Simulation summary

Crystal & Space group & System & Theory & Density of states within about 0.4 eV of the Fermi energy [states/eV per atom] \\
\hline
ScZnIn & P31m, No. 157 & magnesium atom occupying a zinc lattice site (next to 3 In and 6 Sc), 1 of 9 replaced & hybrid DFT (HSE06) & 0.503 \\